Calculated properties

Within r2SCAN, Hf2VAl3 in R-3m is found to have a computed electronic band gap of 0.00 eV.
orthorhombic CaGa2Te4 in Cccm was studied in HSE06, where its computed electronic band gap equals 1.01 eV.